Computed values

Task: estimate the r2SCAN+rVV10 with HSE06 band edges result for ML antimonene supported on bismuth(0001) (remark: this method failed a lab check: a barrier's change between two contacts, against spectra).
Answer: n-type barrier height 0.537 eV and p-type barrier height 0.933 eV

Q: What does r2SCAN+rVV10 with HSE06 band edges give for the cubic tantalum nitride (100)/cubic sodium fluoride (100) contact (remark: this method failed a lab check: a barrier's change between two metals on one substrate)?
A: The n-type barrier height is 0.661 eV and the p-type barrier height is 8.18 eV.

Task: estimate the r2SCAN+rVV10 with HSE06 band edges result for the hexagonal NbAu2(10-10)/cubic calcium oxide (100) contact, coincidence cell 2 (remark: this method failed a lab check: a barrier's change between two metals on one substrate).
Answer: n-type barrier height 1.24 eV and p-type barrier height 4.08 eV

Task: estimate the r2SCAN+rVV10 with HSE06 band edges result for I4/mmm In(001) on Fm-3m RbI(100) (remark: this method failed a lab check: a barrier's change between two metals on one substrate).
Answer: n-type barrier height 2.05 eV and p-type barrier height 2.55 eV

Q: What does r2SCAN+rVV10 with HSE06 band edges give for Pm-3m FeCo(110) on Pnma CaH2(011) (remark: this method failed a lab check: a barrier's change between two metals on one substrate)?
A: The n-type barrier height is 1.08 eV and the p-type barrier height is 3.05 eV.

Task: estimate the r2SCAN+rVV10 with HSE06 band edges result for the cubic cobalt monosilicide (111)/hexagonal aluminum nitride (0001)A contact (remark: this method failed a lab check: a barrier's change between two metals on one substrate).
Answer: n-type barrier height 2.67 eV and p-type barrier height 2.98 eV

Q: What does r2SCAN+rVV10 with HSE06 band edges give for the orthorhombic nickel monosilicide (001)/cubic cadmium fluoride (111) contact, coincidence cell 2 (remark: this method failed a lab check: a barrier's change between two metals on one substrate)?
A: The n-type barrier height is 0.401 eV and the p-type barrier height is 4.82 eV.

Task: estimate the r2SCAN+rVV10 with HSE06 band edges result for ML molybdenum disulfide supported on tungsten(111) (remark: the sheet didn't stay whole; this method failed a lab check: a barrier's change between two contacts, against spectra).
Answer: n-type barrier height 0.760 eV and p-type barrier height 1.32 eV

Q: What does r2SCAN+rVV10 with HSE06 band edges give for Fm-3m Pd(100) on Fm-3m SrO(100) (remark: this method failed a lab check: a barrier's change between two metals on one substrate)?
A: The n-type barrier height is 2.45 eV and the p-type barrier height is 2.32 eV.

Task: estimate the r2SCAN with HSE06 band edges result for Sb on Ga2AsSb(110) (remark: this method failed a lab check: a barrier's change between two contacts on one III–V crystal; this method failed a lab check: a barrier's change between two nitrides or other such compounds on Si or Ge).
Answer: n-type barrier height 0.175 eV and p-type barrier height 0.236 eV

Q: What does r2SCAN+rVV10 with HSE06 band edges give for ML MoSi2N4 supported on platinum(110) (remark: this method failed a lab check: a barrier's change between two contacts, against spectra)?
A: The n-type barrier height is 0.442 eV and the p-type barrier height is 1.93 eV.

Task: estimate the r2SCAN+rVV10 with HSE06 band edges result for the hexagonal niobium nitride (10-10)/zircon-type hafnium silicate (110) contact (remark: this method failed a lab check: a barrier's change between two metals on one substrate).
Answer: n-type barrier height 3.89 eV and p-type barrier height 3.40 eV

Q: What does r2SCAN+rVV10 with HSE06 band edges give for the rhenium(0001)/strontium molybdate (112) interface?
A: The n-type barrier height is 1.11 eV.

Q: What does r2SCAN+rVV10 with HSE06 band edges give for the cubic yttrium antimonide (100)/B1 magnesium oxide (100) contact (remark: this method failed a lab check: a barrier's change between two metals on one substrate)?
A: The n-type barrier height is 3.41 eV and the p-type barrier height is 3.29 eV.

Q: What does r2SCAN+rVV10 with HSE06 band edges give for W(110) on ZrO2(100) (polar orthorhombic hafnia structure)?
A: The n-type barrier height is 1.41 eV.

Q: What does r2SCAN+rVV10 with HSE06 band edges give for the α-Co2Si(001)/antifluorite potassium telluride (111) contact (remark: this method failed a lab check: a barrier's change between two metals on one substrate)?
A: The n-type barrier height is 0.580 eV and the p-type barrier height is 2.20 eV.

Task: estimate the r2SCAN+rVV10 with HSE06 band edges result for the platinum(001)/rutile-type germanium dioxide (110) interface.
Answer: n-type barrier height 1.02 eV

Q: What does r2SCAN with HSE06 band edges give for the Cd2SeTe(110)/erbium arsenide interface (remark: this method failed a lab check: a barrier's change between two contacts on one III–V crystal; this method failed a lab check: a barrier's change between two nitrides or other such compounds on Si or Ge; 4f levels left out)?
A: The n-type barrier height is -0.522 eV and the p-type barrier height is 1.62 eV.

Q: What does r2SCAN+rVV10 with HSE06 band edges give for ML gallium(II) sulfide supported on niobium diselenide (remark: this method failed a lab check: a barrier's change between two contacts, against spectra)?
A: The n-type barrier height is 2.02 eV and the p-type barrier height is 1.25 eV.

Task: estimate the r2SCAN with HSE06 band edges result for the gallium phosphide (110)/AuGa2 interface (remark: this method failed a lab check: a barrier's change between two contacts on one III–V crystal; this method failed a lab check: a barrier's change between two nitrides or other such compounds on Si or Ge).
Answer: n-type barrier height 1.42 eV and p-type barrier height 0.816 eV

Task: estimate the r2SCAN+rVV10 with HSE06 band edges result for the hexagonal zirconium(10-10)/cubic strontium oxide (100) contact (remark: this method failed a lab check: a barrier's change between two metals on one substrate).
Answer: n-type barrier height 0.504 eV and p-type barrier height 4.27 eV

Q: What does r2SCAN+rVV10 with HSE06 band edges give for the vanadium(110)/yttrium orthoaluminate (100) interface?
A: The n-type barrier height is 2.47 eV.

Task: estimate the r2SCAN+rVV10 with HSE06 band edges result for the cubic Nb3Pt(110)/trigonal Mg3Nb6O11(11-20) contact (remark: this method failed a lab check: a barrier's change between two metals on one substrate).
Answer: n-type barrier height 0.520 eV and p-type barrier height 0.662 eV

Task: estimate the r2SCAN+rVV10 with HSE06 band edges result for the Pt3Sn(111)/zirconium silicate (100) interface.
Answer: n-type barrier height 2.59 eV

Task: estimate the r2SCAN+rVV10 with HSE06 band edges result for the hexagonal cobalt(0001)/hexagonal gallium nitride (0001)A contact (remark: this method failed a lab check: a barrier's change between two metals on one substrate).
Answer: n-type barrier height 1.42 eV and p-type barrier height 1.78 eV

As measured, Mg on GaSb has a Schottky barrier for electrons of 0.3 eV (300 K, n-type; average where reported values spread).
Task: estimate the r2SCAN+rVV10 with HSE06 band edges result for the hexagonal magnesium(10-10)/cubic gallium antimonide (110) contact (remark: this method failed a lab check: a barrier's change between two metals on one substrate).
Answer: n-type barrier height 0.459 eV and p-type barrier height 0.155 eV

Q: What does r2SCAN with HSE06 band edges give for Bi on InGaAs2(110) (remark: this method failed a lab check: a barrier's change between two contacts on one III–V crystal; this method failed a lab check: a barrier's change between two nitrides or other such compounds on Si or Ge)?
A: The n-type barrier height is 0.0184 eV and the p-type barrier height is 0.501 eV.

Task: estimate the r2SCAN+rVV10 with HSE06 band edges result for the hexagonal LaZn5(0001)/cubic germanium(100) contact, coincidence cell 4 (remark: this method failed a lab check: a barrier's change between two metals on one substrate).
Answer: n-type barrier height 0.620 eV and p-type barrier height 0.0506 eV

Q: What does r2SCAN+rVV10 with HSE06 band edges give for the cubic yttrium phosphide (100)/cubic barium stannate (100) contact, coincidence cell 2 (remark: this method failed a lab check: a barrier's change between two metals on one substrate)?
A: The n-type barrier height is -0.141 eV and the p-type barrier height is 2.73 eV.

Task: estimate the r2SCAN+rVV10 with HSE06 band edges result for the tetragonal titanium trialuminide (101)/monoclinic zirconia(11-1) contact (remark: this method failed a lab check: a barrier's change between two metals on one substrate).
Answer: n-type barrier height 1.14 eV and p-type barrier height 4.06 eV

Task: estimate the r2SCAN+rVV10 with HSE06 band edges result for Fm-3m Ag(100) on F-43m CuI(110) (remark: this method failed a lab check: a barrier's change between two metals on one substrate).
Answer: n-type barrier height 1.59 eV and p-type barrier height 0.967 eV

Task: estimate the r2SCAN+rVV10 with HSE06 band edges result for the hexagonal YCu5(10-10)/orthorhombic magnesium silicon nitride (120) contact (remark: this method failed a lab check: a barrier's change between two metals on one substrate).
Answer: n-type barrier height 2.80 eV and p-type barrier height 2.78 eV